First-principles data

* methylated amorphous SiO2 (a model of SiOCH), with 2.8 Si-CH3 and 1.4 OH per nm², reaction O-H* + CCTBA → O-Co2(CO)6(C6H10·H)* (CCTBA = dicobalt hexacarbonyl tert-butylacetylene), 1.45 nm² cell: HSE06-D3(BJ)//r²SCAN+rVV10 (remark: r2SCAN+rVV10 missed its lab check on barriers; a lower path may exist; one patch of a glass that a learned potential made; the slab may have a lower form) surface reaction barrier starting from the adsorbed state 2.24 eV, apparent barrier (transition state vs. separated reactants) 1.39 eV